Simulation summary

| compound | symmetry | theory | remark | formation energy referenced to the Fm-3m phases of LiF and KF [meV per atom] |
|---|---|---|---|---|
| ordered K0.75Li0.25F | Pm-3m | optB88-vdW | doubtful: the cell and its end members may not have kept one structure | 167.4 |
| ordered K0.25Li0.75F | Pm-3m | GGA-PBEsol | doubtful: the cell and its end members may not have kept one structure | 298.7 |